Simulation summary

Q: What does PBEsol give for ErNiGe2 in Cmcm (remark: 4f moments left out)?
A: The net magnetization is 0.00 Bohr magnetons per atom.

Task: estimate the r2SCAN result for Y2Zr3IrPt2 in Cmcm.
Answer: net magnetization 0.00 Bohr magnetons per atom

Task: estimate the rev-vdW-DF2 result for La2BiI2 in P-3m1.
Answer: net magnetization 0.00 Bohr magnetons per atom

Task: estimate the r2SCAN result for Ni2TlP2 in I4/mmm.
Answer: net magnetization 0.00 Bohr magnetons per atom

Q: What does r2SCAN give for bismuth oxytelluride (Bi2O2Te) in I4/mmm?
A: The net magnetization is 0.00 Bohr magnetons per atom.

Q: What does r2SCAN+rVV10 give for Cu2HfI6 in C2?
A: The net magnetization is 0.00 Bohr magnetons per atom.

Q: What does r2SCAN+rVV10 give for mercury difluoride (HgF2) in P-3m1?
A: The net magnetization is 0.00 Bohr magnetons per atom.

Q: What does BEEF-vdW give for Lu2YPt in Pnma?
A: The net magnetization is 0.00 Bohr magnetons per atom.

Q: What does PBE give for CaAl2Ge2 in P-3m1?
A: The net magnetization is 0.00 Bohr magnetons per atom.

Q: What does r2SCAN give for Mg2Ir in Pnma?
A: The net magnetization is 0.00 Bohr magnetons per atom.

Task: estimate the HSE06+D3 result for TlOBr in Pmmn.
Answer: net magnetization 0.00 Bohr magnetons per atom

Q: What does PBE give for B2 RuGa in Pm-3m?
A: The net magnetization is 0.00 Bohr magnetons per atom.